HSE06 on r2SCAN geometries predicts that yttrium interstitial in amorphous Si₂N₂O (charge +1, Fermi level at mid-gap, mean over cells' lowest sites) (remark: not checked against measurements; a learned potential made the glass; the guest binds to a flaw of the glass in some cells; the glass settled further in some cells) has a solution energy relative to an isolated Y atom of -6.58 eV.
rev-vdW-DF2//r2SCAN+rVV10 gives the reaction Al(acnac)2* + F* + Hacnac(g) → Al(acnac)3* + HF(g) (acnac = 4-iminopent-2-en-2-olate) at the added Al atom (originally bonded to 5 F) on α-AlF3(01-12) with one added AlF3 unit (1.92 nm² cell) (remark: not checked against measurements; a state may be metastable; crowded by its periodic images) a reaction energy of the ligand uptake step of -0.12 eV.
HSE06 ΔSCF on r2SCAN+rVV10 geometries predicts that a Cl atom (in Cl4Nb; bonded to Nb) of reacted NbCl5 (split into Cl4Nb (on Hf and O) and Cl (on Hf)) on HfO₂(1̄11) (monoclinic, clean surface) (coverage 0.76 per nm²) (remark: its lab check passed, but had no case like this; other products may be lower) has a BE(Cl 2p3/2) relative to E_vac of the surface prior to adsorption (single-line experimental calibration) of 204.16 eV.
DD-PBE0 on HSE06 geometries gives F on O's site next to Zr on Y's site in cubic Y2O3 (Ia-3) (charge +1, spin 1/2, on the Y site with 6 O at a mean 2.28 Å, about C1 symmetry, nucleus: Y with 6 O at 2.24 to 2.33 Å, 3.62 Å from the atom with the most spin) (remark: hardly checked against measurements for such a metal; the isotropic part lacks core polarization) a ⁸⁹Y Fermi contact coupling a_iso of -2.08 MHz and an anisotropic ⁸⁹Y hyperfine parameter b (A∥ = a + 2b) of -1.46 MHz.
HSE06-D3(BJ)//r2SCAN+rVV10 with a CCSD(T) cluster correction gives the etch step (*Ge)2(*GeH)Ge(OH) + HBr(g) → (*Ge)2(*GeH)GeBr + H2O(g) (HBr replacing OH) on slab of Ge(100)-(2×1) with one OH and one H bonded to every dimer, OH lining one side of the row and H the other (at the Ge that starts bonded to O at 1.80, Ge at 2.44, Ge at 2.45 and Ge at 2.52 Å, whose 1.80 Å bond breaks, 1.28 nm² cell) (remark: not checked against measurements; a proton is already shared or passed in the adsorbed state) a ΔE_ads prior to reaction (< 0 when bound) of -0.79 eV.
RPBE on rescaled r2SCAN geometries gives F trapped at a vacancy of Si in MoSi2 (I4/mmm) (F next to 1 Mo and 4 Si, including the vacancy's formation, F taken from HF with release of H2, removed Si referred to the pure element) (remark: not checked against measurements; vacancy energies converge slowly with the cell's size in this crystal) a solution energy without ZPE correction of 3.55 eV and an E_sol incl. r2SCAN ZPE of 3.48 eV.
DFT-r2SCAN predicts that an In atom (bonded to 5 O; to 6 O without the defect; 3.85 Å from the defect) at an O vacancy (charge +2; the missing O was bonded to 2 In and 1 Zn; nearest metals In at 2.4 Å, Zn at 2.6 Å, In at 2.8 Å, In at 3.0 Å and In at 3.1 Å) in indium zinc oxide (amorphous, 2 In per 1 Zn) (remark: such values missed their lab check, which had only other elements; a learned potential made the glass) has a ¹¹⁵In quadrupole coupling C_Q (eQV_zz/h) of -229 MHz and a quadrupolar asymmetry parameter ηQ of 0.68.
rev-vdW-DF2 gives the band of the C-C stretch of CH bonded to two C and Ru (mixed with the bend of CH bonded to two C and two Ru; the 2nd highest in wavenumber of 4 such; one mode per cell) at the reacting site after the step RuCp2 → C10H9Ru* + H* (RuCp2 dissociates at a C-H bond of a ring) on bare Ru(0001) (1.0 nm² cell) (remark: the product may have lower forms) a mean bond length ⟨r⟩ of the stretching bonds of 1.439 Å.
rev-vdW-DF2 gives atomic chlorine on the Ni-terminated (100) surface of δ-Ni₂Si (lattice axes b < a < c), precovered with 3.8 SiCl per nm² (1.05 nm² cell) a net adsorbate charge (Bader partitioning of the electron density) of -0.47 e, a work function shift upon adsorption of 0.08 eV and a harmonic ν_max of the adsorbate of 215 cm^-1.
RPBE predicts that Sn at the Σ7 (321)[-111] symmetric tilt grain boundary in fcc Ir (1.21 solute atoms per nm²) (remark: the same calculation in r2SCAN missed its lab check) has a lowest segregation energy E_seg,min with respect to the most stable solute site in bulk Ir (negative if bound) of -0.80 eV.
rev-vdW-DF2 gives the band of the Hf-O stretch of OH bonded to Hf (mixed with the bend of OH bonded to Hf; the 2nd highest in wavenumber of 3 such; one mode per cell) at the reacting site before the step Hf-O-H* + ZnEt2 → Hf-O-ZnEt* + C2H6 (earlier: HfCl4 binds at O-H and loses Cl as HCl, then H2O replaces the grafted group's Cl with OH, releasing HCl (three times)) on α-cristobalite SiO2(101) with 4.9 single silanols per nm² (1.6 nm² cell) (remark: not checked against measurements; less sure, as it couples to atoms that were held) an infrared band strength per cell for out-of-plane polarisation of 1.1 km/mol.
transition-state theory with Eckart tunneling on r2SCAN-D4//ωB97X-D3(BJ) predicts that the gas-phase insertion pathway from SiF₄ + SiHCl to SiHClFSiF₃ (remark: the same calculation in ωB97M-V missed its lab check on rates; may be far slower at low pressure) has a log₁₀[k∞(100 °C)/(cm³ molec⁻¹ s⁻¹)] of -16.3, a log₁₀[k∞(200 °C)/(cm³ molec⁻¹ s⁻¹)] of -15.7, a log₁₀[k∞(300 °C)/(cm³ molec⁻¹ s⁻¹)] of -15.3 and a log₁₀[k∞(400 °C)/(cm³ molec⁻¹ s⁻¹)] of -15.0.
RPBE predicts that Ta on Al sites at the (211) twin boundary in θ-CuAl₂ (one solute atom per 0.74 nm²) (remark: not checked against measurements) has a solute binding energy at the most stable site relative to a substitutional site in bulk CuAl₂, negative if bound of -0.60 eV.
DFT-r2SCAN gives a metal with a share of the trapped electrons at an O vacancy (charge 0) in indium gallium oxide (amorphous, 1 In per 5 Ga) (remark: such values missed their lab check, which had only other elements; a learned potential made the glass; some sites include a lasting rearrangement of the glass) a mean absolute nuclear quadrupole coupling constant C_Q of indium-115 across 11 sites where that atom is indium of 294 MHz, a ¹¹⁵In nuclear quadrupole coupling constant C_Q (absolute value, minimum over 11 indium sites) of 185 MHz, an upper end of the range of ¹¹⁵In C_Q magnitudes at 11 indium sites of 395 MHz, a 1σ width of the distribution of indium-115 quadrupolar coupling (C_Q) magnitudes over 11 In sites of 68 MHz, a ¹¹⁵In NMR quadrupolar coupling magnitude abs(C_Q), averaged over the 7 sites with 4 In–O bonds each of 293 MHz and a ¹¹⁵In NMR quadrupolar coupling magnitude abs(C_Q), averaged over the 3 sites with 5 In–O bonds each of 291 MHz.
rev-vdW-DF2 predicts that P adatoms on Al/Cu-terminated η2-CuAl(001), axes b < c < a (1.23 nm² cell) has a work function at a coverage of 4.9 per nm² of 5.09 eV and a mean Bader charge per adsorbate at 4.9 per nm² of -1.39 e.
RPBE//r2SCAN+rVV10 predicts that the reaction PH3(g) + Cl* → PH2* + HCl(g) (exchange with a surface group; the molecule's H atom bonds to the surface group's Cl atom, and the rest of the molecule stays on the surface) at a surface Ga atom at the trench's edge on otherwise adsorbate-free β2(2×4) GaAs(001) (a neighbouring As bears H, 2.55 nm² cell) (remark: not checked against measurements; a higher saddle may lie on the way; the barrier may be largely the molecule's release from another site) has a surface reaction barrier from the adsorbed reactant, E_act of 1.93 eV, an ETS relative to separated reactants of 1.70 eV and a reverse barrier height with respect to the products in their adsorbed state of 0.45 eV.
r2SCAN+rVV10 on r2SCAN geometries predicts that iridium interstitial in amorphous GeSe (mean over cells' lowest sites) (remark: not checked against measurements; a learned potential made the glass) has a (3+/+) CTL above the VBM of 0.09 eV and a (+/−) CTL above the VBM of 0.53 eV.
DFT-PBEsol gives polar orthorhombic (Pca21) HfO2 with Ba on 3.12% of the cation sites and Mo on 3.12% of the cation sites (stress-free, one quasi-random Hf30BaMoO64 cell, uniform polarization reversal with the polar and spacer layers swapping roles) (remark: not checked against measurements; the band's highest image may be no saddle) a barrier height for polarization switching of 58.2 meV per formula unit.
HSE06 on r2SCAN geometries predicts that a Zn atom (bonded to 4 O; to 5 O without the defect; 2.19 Å from the defect) at an O vacancy holding one H (charge -1; as H on metal; the missing O was bonded to 3 In and 1 Zn; nearest metals In at 1.8 Å, In at 2.1 Å, Zn at 2.2 Å, In at 2.3 Å and Ga at 3.2 Å) in In-Ga-Zn oxide (amorphous, 2:1:1 metal atomic ratio) (remark: such values missed their lab check; a learned potential made the glass; it may ionize in a larger cell; metals trap two of the electrons, and in HSE06 such forms are almost never as stable as charge +1) has a ⁶⁷Zn NMR quadrupolar coupling parameter C_Q of 43.7 MHz.
ωB97M-V//ωB97X-D3(BJ) predicts that the gas-phase insertion MoCp2Cl2 + SiCl2 → Mo(SiCl3)Cp2Cl (remark: this method missed its lab check on activation energies; spin-contaminated) has a ΔH‡ (298 K, singlet path, vs. separated reactants) of 9.0 kJ/mol.
DFT-r2SCAN predicts that Pd on Ti's site in rhombohedral BaTiO3 (R3m) has a shortest Pd–O separation, defect charge +1 of 2.00 Å, a magnitude of the Pd displacement from its lattice site for defect charge +1 of 0.12 Å, a shortest Pd–O separation, defect charge -2 of 2.18 Å, a magnitude of the Pd displacement from its lattice site for defect charge -2 of 0.11 Å, a shortest Pd–O separation, defect charge -3 of 2.17 Å and a magnitude of the Pd displacement from its lattice site for defect charge -3 of 0.07 Å.
rev-vdW-DF2 gives the reaction SiH3Cl* → SiH3* + Cl* on Ru/Si-terminated CsCl-type RuSi(110) precovered with 6.2 CO per nm² (0.97 nm² cell) (remark: this method missed its lab check on clean surfaces' barriers) an apparent activation barrier, referenced to the gas-phase reactant of -0.26 eV and a transition-state destabilization relative to the clean surface, both energies referenced to the gas (positive = less stable) of 0.63 eV.
DFT-r2SCAN gives an O atom (bonded to 4 In; 3.43 Å from the defect) at an O vacancy holding one H (charge +1; as H on metal; the missing O was bonded to 4 In; nearest metals In at 2.1 Å, In at 2.1 Å, In at 2.4 Å, In at 2.5 Å and In at 3.5 Å) in glassy In₂O₃ (remark: not checked against measurements; a learned potential made the glass; without the cell's charged background, about 0.2 eV higher per unit of positive charge; with the core hole its sign may differ) a ΔEB(O 1s, initial state) with respect to the pristine-film O average of 0.03 eV and an O 1s binding energy shift in the initial-state approximation, relative to the same atom without the defect of 0.01 eV.
PBEsol + Kubo-Greenwood gives disorder due to antisite defects in orthorhombic TiSi (titanium monosilicide) (Pnma, No. 62) (long-range order parameter 0.50, where 1 is ordered and 0 random, begun with parallel moments, atoms at rest, averaged over directions) (remark: not checked against measurements; the lattice partly rebuilt itself on relaxing; a cell changed shape, which a film might not allow; relaxed without spin) a spin-up residual resistivity (spin parallel to the initial moments) of 370 micro-ohm cm and a residual resistivity ρ_↓ of the spin channel antiparallel to the initial magnetic moments of 370 micro-ohm cm.
HSE06 ΔSCF on r2SCAN geometries predicts that an O atom (neighbours Ga at 1.82 Å (which has 4 O), In at 2.06 Å (6 O), In at 2.20 Å (4 O); 2.41 Å from the defect) at an O vacancy with one H 2.6 Å away (charge -1; as H on metal; the missing O was bonded to 3 In; the metals nearest to the vacant site are In at 1.5 Å, In at 2.0 Å, In at 2.3 Å, Ga at 3.1 Å and Zn at 3.2 Å) in In-Ga-Zn oxide (amorphous, 2:3:1 metal atomic ratio) (remark: not checked against measurements; a learned potential made the glass; metals trap two of the electrons, and in HSE06 such forms are almost never as stable as charge +1; without the cell's charged background, about 0.2 eV higher per unit of positive charge) has an O 1s chemical shift in binding energy, referenced to the average of all O sites in the defect-free film of -0.76 eV.
ωB97X-D3(BJ) gives the reactant complex of the gas-phase reaction MoO2(acac)2 + cyclo[NHSiH2NHSiH2] → MoO2(cyclo[NSiH2NHSiH2])(acac) + Hacac (singlet; second reactant: a molecular model of a silazane ring of two Si; surface modeled: silicon nitride; Hacac: acetylacetone (enol), acac: acetylacetonate) a d(Mo–O) for the bond broken by the reaction of 2.00 Å, a Mo-O Mayer bond order (bond broken by the reaction) of 0.94, a d(H–N) for the bond broken by the reaction of 1.01 Å, a H-N Mayer bond order (bond broken by the reaction) of 0.93, a Mo-N bond distance (bond that forms during the reaction) of 3.92 Å and a Mayer bond order of the new Mo–N bond made by the reaction of 0.00.
HISS gives extra N atom at an interstitial site near the SiO₂/Si₃N₄ interface (1.1 Å into the amorphous SiO2 from interface 2, bonded to 1 N + 1 Si at charge +1, bonded to 3 Si at charge -3, Fermi level at the VBM of amorphous Si3N4, against N2 molecules) (remark: one site in one model; not checked against measurements) a formation energy for a defect charge of 0 of 3.57 eV and a formation energy for a defect charge of -1 of 4.52 eV.
DFT-r2SCAN gives an isolated [110] nanowire with a diameter of 0.97 nm, made of tetragonal Al₃Hf (I4/mmm, No. 139) (D022 structure, 24 atoms per repeat, as Al18Hf6, 300 K, current along the wire) (remark: not checked against measurements) a conductance in the ballistic limit of 4.92 G₀, a ballistic conductance per unit cross-sectional area of 0.518 ×10¹⁵ S/m², a specific ballistic conductance (G/A) divided by its bulk value of 1.11 and a conductivity ratio σ/σ_bulk assuming equal, constant relaxation times of 0.484.
optB86b-vdW on r2SCAN geometries predicts that Si in solid solution in hexagonal MoC (molybdenum monocarbide) (P6̄m2, No. 187) (rich limits set by the pure elements or spontaneous vacancies, ignoring other compounds) (remark: the same calculation in r2SCAN missed its lab check) has an equilibrium activation energy Q for diffusion via Mo vacancies in the Mo-rich limit, measured from its lowest-energy site of 9.90 eV, an equilibrium activation energy Q for diffusion via C vacancies in the Mo-rich limit, measured from its lowest-energy site of 3.89 eV, an equilibrium activation energy Q for diffusion via Mo vacancies in the C-rich limit, measured from its lowest-energy site of 8.54 eV and an equilibrium activation energy Q for diffusion via C vacancies in the C-rich limit, measured from its lowest-energy site of 4.34 eV.
LAK ΔSCF on r2SCAN geometries gives a hydroxyl's O at an O vacancy holding two H (charge +2) in gallium zinc oxide (amorphous, 1 Ga per 1 Zn) (remark: a learned potential made the glass; without the cell's charged background, about 0.2 eV higher per unit of positive charge; some sites include a lasting rearrangement of the glass) a site-averaged O 1s CLS (8 sites, site BE minus mean O BE in the defect-free film) of 1.66 eV, an O 1s BE shift vs. the defect-free film's O mean (lowest of 8 sites) of 1.36 eV, a ΔBE(O 1s) relative to the O mean in the defect-free film (max of 8 sites) of 2.10 eV, an O 1s ⟨ΔEb⟩ over the 3 sites with bonds to 2 Ga (zero at the mean O binding energy of the film without defects) of 1.90 eV and an O 1s ⟨ΔEb⟩ over the 3 sites with bonds to 3 Zn (zero at the mean O binding energy of the film without defects) of 1.51 eV.
DFT-PBEsol predicts that isolated Ti(ads) on biaxially strained Cu(100) (ε = −3%, compressive) (remark: the same calculation in r2SCAN+rVV10 missed its lab check on metal adatoms) has an adsorption energy referenced to the isolated gas-phase atom (negative if bound) of -4.117 eV.
DFT-HSE06 gives interstitial H in θ-Al2O3 (C2/m) (net spin 1 μB at charge 0 and 0 μB at charge -1) (remark: one charge is never the lowest (negative U); from an extrapolated curve; such barriers missed their lab check, and real ones can be far lower) a classical activation energy for electron capture at charge 0, from the CC diagram of 0.02 eV.